First-principles data

MACE-MPA-0 (machine-learned potential) predicts that orthorhombic Fe2CoAu (space group Pmmm) (remark: doubtful: it relaxed to a cell whose proportions differ from the given one's by over 8%) has a formation energy per atom of 0.11 eV atom⁻¹.
DFT-PBEsol predicts that Cd2AsCl (space group P3m1) has a lattice parameter a of 4.433 Å, a lattice constant c of 6.757 Å, a density ρ of 4.840 g/cm³, an average distance from each atom to its closest neighbor of 2.604 Å and a min. internuclear distance of 2.537 Å.
DFT-PBE predicts that cubic KRb2Bi (space group F-43m) has a polycrystalline shear modulus in the Voigt-Reuss-Hill approximation of 5.24 GPa, a VRH-averaged elastic modulus E of 13.48 GPa, a highest Γ-point phonon frequency of the simulation cell of 92.39 cm⁻¹ and a polycrystalline Poisson's ratio ν (Hill average) of 0.285.
DFT-PBEsol gives a neutral O interstitial in HfZr5N6 (space group P2/m) (24-atom cell, from the pure elements) a defect formation energy of -0.15 eV.
DFT-PBE predicts that the (11-20) surface plane of rhombohedral Sr2Cl2BrI (space group R3m) (9.6 Å film) has an E_vac − E_CBM of 2.83 eV.
DFT-PBEsol predicts that a neutral P vacancy in AlP (space group Pa-3) (32-atom cell, Al-rich) has a defect formation energy of 2.24 eV.
DFT-PBE gives neutral antisite S on the Sn sublattice (next to 2 S and 4 Se) in a sheet of SnSSe (36-atom cell) an E_vac − E_CBM of 5.32 eV.
DFT-r2SCAN predicts that a Sn dopant on a Ga site in cubic ordered In0.25Ga0.75Sb (space group P-43m) (1 in 12) (remark: doubtful) has a substitution energy E_sub of 0.99 eV.
DFT-PBEsol predicts that a Br dopant on a Se site (site 1 of 3) in trigonal Mg6S2Se3Te (space group P3m1) (1 in 12) (remark: doubtful: the moment doesn't fit the electron count, so bands are partly filled on this k-mesh) has a total spin magnetic moment of the cell of 0.555 μ_B and a max. atomic spin moment m_s of 0.010 μ_B.
DFT-PBEsol gives the (11-20) surface plane of trigonal In2GaAs3 (space group P3m1) (4.2 Å film) an average distance from each atom to its closest neighbor of 2.497 Å, a height difference between the highest and lowest nuclei in the film of 2.804 Å and a min. internuclear distance of 2.398 Å.
RPBE gives the (001) surface plane of bcc Cr (10.0 Å film) (remark: doubtful) a WF of 3.89 eV. When Cr (Im-3m) is measured, the work function is 4.5 eV (in vacuum).
MEAM (force field) gives bcc Fe (space group Im-3m) a bulk modulus B_0 of 173 GPa. When Fe (Im-3m) is measured, the bulk modulus is 168 GPa (α, 300 K).
DFT-PBEsol predicts that a nanosheet of Fe8S4Te3Se has an average distance from each atom to its closest neighbor of 2.208 Å, a height difference Δz between the highest and lowest atoms of 2.753 Å, a lattice parameter a of 7.303 Å, a mean bond length at the Se site for 4-fold coordination of 2.292 Å and a mean bond length at the Te site for 4-fold coordination of 2.456 Å.
DFT (LDA) predicts that a nanosheet of CdCl2-type CoCl2 (3 layers) has a net spin moment of 1.00 μB/atom.
RPBE predicts that the (010) surface plane of orthorhombic NiGe (space group Pnma) (6.9 Å film) has an average DOS within approximately ±0.2 eV of the Fermi level of 0.521 states/eV per atom.
DFT (LDA) predicts that neutral antisite Al on the In sublattice in tetragonal Sc3InAl2Sb6 (space group P4mm) (48-atom cell, from the pure elements) (remark: doubtful: it includes the strain energy of another functional's geometry) has a defect formation energy of 0.03 eV.
PBE+D3 gives the (11-20) surface of In3Al2As4Sb (space group R3m) (6.5 Å film) an E_vac − E_CBM of 4.46 eV.
DFT-PBEsol gives the (010) surface plane of monoclinic TaNb2P3 (space group Cc) (14.1 Å film) a WF of 4.08 eV.
DFT-r2SCAN predicts that L12 Fe3Ni (space group Pm-3m) (remark: doubtful: it includes the strain energy of another functional's geometry) has a ΔE_mix vs. Fm-3m Fe and Fm-3m Ni of -472.7 meV per atom.
DFT-HSE06 predicts that a P dopant on a S site (site 2 of 2) in monoclinic Li2In2SeS3 (space group C2) (16.7% P) (remark: doubtful) has a computed max. energy gap near E_F of 1.145 eV.
DFT-r2SCAN gives tetragonal ordered PbTe0.5Se0.5 (space group P4/mmm) a volume of 32.1 A^3/atom.
DFT-PBE gives the (010) surface plane of M'-type YTaO4 (10.8 Å film) an E_vac − E_CBM of 3.27 eV.
HSE06@PBE gives the (110) surface plane of antifluorite Li2Se (space group Fm-3m) (4.3 Å film) a computed minimum direct band gap of 3.984 eV.
RPBE predicts that a neutral Y vacancy in LaYAl2O6 (space group R32) (40-atom cell) has a total spin magnetic moment of the cell of 2.995 μ_B and a max. atomic spin moment m_s of 0.321 μ_B.